First-principles data

[DFT (LDA)] Ge3Sn2C3 in P-6m2 (remark: doubtful: it includes the strain energy of another functional's geometry): enthalpy of formation = 1.78 eV/atom
[DFT-r2SCAN] As2Se3, sheet: lowest ω_opt(Γ) (< 0 if imaginary) = 30.76 cm⁻¹
[PBEsol+DMFT] Pt2TiY in P4/mmm, with the lattice vectors of YHfPt2: max. long-lived d moment (PM state) = 0.142 μ_B, highest instantaneous on-site magnetic moment of the d electrons = 1.572 μ_B, quasiparticle mass enhancement factor m*/m_b = 1.078
[DFT-PBEsol] Ga2Au2HfMg2 in R-3m: enthalpy of formation = -0.46 eV/atom
[LAK] MgMnNb6 in Pm-3 (remark: doubtful): average DOS within approximately ±0.2 eV of the Fermi level = 0.571 states/eV per atom
[HSE06+D3] P2Se3S in Cm: volumetric mass density = 3.913 g/cm3, mean distance to the closest neighbouring atom = 2.224 Å, lattice parameter a = 14.67 Å, unit-cell parameter b = 3.654 Å, unit-cell edge length c = 12.15 Å, β angle of the conventional unit cell = 120.4 deg
[DFT-r2SCAN] InCuSi2O6 in R3, -0.5% (0001) biaxial strain: V/N = 9.7 Å³ per atom
[rVV10] nitrogen oxychloride in Pnma, at 1 gigapascals: V/N = 16.8 Å³ per atom